Task: estimate the r²SCAN result for YPt [P6_3/mmc].
Answer: shear modulus G 39 GPa and Young's modulus (Y) 103 GPa

Q: What does r2SCAN+rVV10 give for titanite-type CaSi2O5 [C2/c]?
A: The magnetization M is 0.00 μ_B/atom.

Task: estimate the r²SCAN result for O at infinite dilution in LiTiTa3N5 [Cmcm].
Answer: solution energy of O on the N site -4.48 eV, solution energy of O on the N site at saturation 0.55 eV and volume change per O atom substituting for N 0.5 Å³

Task: estimate the r2SCAN+rVV10 result for the V2MoRu(210) surface [Fm-3m].
Answer: workfunction 4.28 eV

Q: What does r²SCAN give for Y3Ir2In3 [P-62m]?
A: The crystal density is 9.03 g/cm3, the E_compound − E_competing phases is 48 meV/atom, the atomisation energy per atom is 4.96 eV per atom and the total DOS at the Fermi energy is 0.54 per eV per atom.

Task: estimate the r2SCAN+rVV10 result for Li2MgSiTe4 [I-42m].
Answer: V/N 29.8 A^3/atom

Q: What does r²SCAN give for Lu3Ga5O12 garnet?
A: The ΔE_f is -2.79 eV per atom.

Task: estimate the HSE06 result for La5Al3Ti3O18 [P3].
Answer: crystal density 5.95 g/cm3 and E_compound − E_competing phases 39 meV/atom